1. gaseous Ti(vinyl)(NMe2)3⁻, doublet, anion of: tris(dimethylamido)(vinyl)titanium: ωB97X-D3(BJ) distance between the central Ti atom and a coordinating C atom 2.169 Å, shortest central atom–ligand distance d(Ti–N) 1.971 Å, longest Ti–N distance from the central atom to a ligand 1.987 Å, smallest angle between Ti–C and Ti–N bonds at the same Ti atom 107 °, maximum bond angle θ(C-Ti-N) 110 °, min ∠N-Ti-N 109 °